DFT results

vdW-DF-cx gives NiCuZnAl (110) (space group P4mm) (film 8.2 angstroms in thickness) a calculated E_gap of 0.00 eV.
DFT-PBEsol predicts that the (10-10) surface of Sc6RuGa2 (space group P-62m) (19.8 Å film) has a calculated E_gap of 0.00 eV.
HSE12 gives Ti5WRu4 (space group P4/mmm) a calculated E_gap of 0.00 eV.
hybrid DFT (HSE06) gives Ta6Zn7 (space group R-3m) a calculated E_gap of 0.00 eV.
hybrid DFT (HSE06) gives MgGa2SiN4 (100) (space group I-42m) (film 4.5 angstroms in thickness) a calculated E_gap of 0.30 eV.
hybrid DFT (HSE06) predicts that Al5In2GaSb4As4 (space group P1) has a calculated E_gap of 0.67 eV.
hybrid DFT (HSE06) predicts that the (11-20) surface of SrGaSiH (space group P3m1) (8.3 Å film) has a calculated E_gap of 1.03 eV.
DFT-PBEsol predicts that TiMo6 (001) (space group Fmmm) (film 15.4 angstroms in thickness) has a calculated E_gap of 0.00 eV.
SCAN predicts that GeSi7 (space group C2/m) has a calculated E_gap of 0.00 eV.
DFT (r2SCAN) predicts that a (100) film of YAl3O6 (about 10 Å thick (on the ordered crystal's own axes), with Sc for the outermost Al) has a calculated E_gap of 1.57 eV.
DFT-PBEsol predicts that Fe7Co2 (10-10) (space group P-3m1) (film 6.9 angstroms in thickness) has a calculated E_gap of 0.00 eV.
HISS gives a (010) film of CaPtGa2 (about 10 Å thick) a calculated E_gap of 0.00 eV.
HISS gives the (001) surface of CoTi2S4 (space group C2/m) (5.1 Å film) a calculated E_gap of 0.00 eV.
hybrid DFT (HSE06) gives a (110) thin film of HfPdCu (roughly 7 Å in thickness, outermost Cu sites occupied by Co) a calculated E_gap of 0.00 eV.
DFT (LDA) gives a sheet of Hf2Zr3Se10 (space group C2/m) (1 layer) a calculated E_gap of 0.41 eV.
optPBE-vdW predicts that a (100) thin film of Rh5Ge3 (around 14 Å in thickness) has a calculated E_gap of 0.00 eV.
hybrid DFT (HSE06) predicts that Mg2LaY2 (001) (space group Cmcm) (film 8.2 angstroms in thickness) has a calculated E_gap of 0.00 eV.
hybrid DFT (HSE06) predicts that the (110) surface of Cs2SeCl6 (space group Fm-3m) (14.5 Å film) has a calculated E_gap of 3.60 eV.
HSE06+D3(BJ) predicts that TiPtS3Te (space group Cm) has a calculated E_gap of 0.47 eV.
HSE12 gives a (010) thin film of Ta3Al (ca. 10 Å thick, in the ordered crystal's own setting, outermost Al sites occupied by Si) a calculated E_gap of 0.00 eV.
HSE03 predicts that the (10-10) surface of Zr2Co3Al (space group P63/mmc) (8.7 Å film) has a calculated E_gap of 0.00 eV.
hybrid DFT (HSE06) predicts that HfTa6Mo2 (001) (space group C2/m) (film 9.4 angstroms in thickness) has a calculated E_gap of 0.00 eV.
rVV10 predicts that Zr2PS2 (space group R-3m) has a calculated E_gap of 0.00 eV.
r²SCAN+SOC gives MgAuIn (110) (space group F-43m) (film 9.1 angstroms in thickness) a calculated E_gap of 0.00 eV.